When Pd5SnP (P4/mmm, tetragonal) is calculated with r2SCAN meta-GGA, the shear modulus is 44.0 GPa, the elastic modulus is 122 GPa, the Poisson ratio is 0.38, the theoretical density is 10.4 g/cm^3, the K is 171 GPa and the universal anisotropy index (5G_V/GR + KV/KR − 6) is 0.51.